Computed values

- monoclinic Ga2AlP2Sb (Cm, monoclinic): evGW@r2SCAN calculated minimum vertical band gap 1.743 eV
- HfInS2 (R-3m): RPA@r2SCAN ΔE_f -1.30 eV/atom
- cubic TiNbVW (F-43m, cubic), at 3 GPa: DFT (LDA) electronic DOS in a window of about ±0.2 eV centered on the Fermi energy 1.533 states/eV per atom, Fermi velocity averaged over the Fermi surface 4.119 10⁵ m/s
- Li2Zn2AsP (Cm): r2SCAN+D3(BJ)-ATM ΔE_f -0.61 eV/atom